Computed values

diamond cubic Si, Cr interstitial defect complexed with Ga at a substitutional site, charge 0, spin 5/2, about C3v symmetry, nucleus: Cr with 9 Si at 2.50 to 2.76 Å and 1 Ga at 2.51 Å, part of the defect and with the most spin; HSE06; atomic spin population (Voronoi partitioning): 3.978 electrons; integrated s spin density inside the atomic PAW sphere: 0.033 electrons; p-orbital spin population in the atom's PAW sphere: 0.038 electrons; d-projected spin magnetization within the atom's PAW sphere: 3.722 electrons
wurtzite AlN, Sr substituting for Al, charge +2, spin 3/2, about Cs symmetry, nucleus: Al with 4 N at 1.84 to 1.91 Å, 1.91 Å from the atom with the most spin, mean of 4 alike; HSE06 (remark: the ground state is unsure); atomic spin population (Voronoi partitioning): -0.005 electrons; integrated s spin density inside the atomic PAW sphere: -0.003 electrons; p-orbital spin population in the atom's PAW sphere: -0.006 electrons; d-projected spin magnetization within the atom's PAW sphere: 0.003 electrons